Within one-shot HSE06 on r2SCAN+rVV10 orbitals and geometries, a substrate-free ZrO$_2$ film with a thickness of 6 cation layers, cut parallel to the (001) plane of the polar Pca21 crystal (polar axis c, with 2 × (OH⁻ added on the positive face and H⁺ added on the negative face) per 27 Å² cell, faces named by its polarization as cut) (remark: not checked against measurements) is found to have an energy of the crystal that it was cut from relative to the bulk monoclinic (P21/c) phase of 62.4 meV per cation.
Within HSE06 on r2SCAN+rVV10 geometries, a substrate-free HfO$_2$ film with a thickness of 6 cation layers, cut parallel to the (101) plane of the polar Pca21 crystal (c as the polar axis, unpassivated) (remark: not checked against measurements) is found to have an energy of the crystal that it was cut from relative to the bulk monoclinic (P21/c) phase of 72.4 meV per cation.
a substrate-free Hf$_{0.5}$Zr$_{0.5}$O$_2$ film with a thickness of 8 cation layers, cut parallel to the (011) plane of the polar Pca21 crystal (c as the polar axis, Hf layers alternating with Zr layers, each surface carrying 1 adsorbed NH$_3$ per 37 Å²) was studied in r2SCAN+rVV10 (remark: not checked against measurements), where its energy of the crystal that it was cut from relative to the bulk monoclinic (P21/c) phase equals 38.7 meV per cation.